DFT results

| compound | symmetry | system | functional | remark | height of the crossing point above the initial-state minimum in the configuration coordinate diagram, electron capture at q = -2 [eV] | Marcus barrier for conduction-band electron capture by the -2 charge state [eV] |
|---|---|---|---|---|---|---|
| monoclinic HfO2 | P21/c | B(i) center, net spin moment: 1 μB for charge -2, 0 μB for charge -3, metastable defect configuration for charge -3 | HISS | one charge is never the lowest (negative U); such barriers missed their lab check, and real ones can be far lower | 0.00 | 0.00 |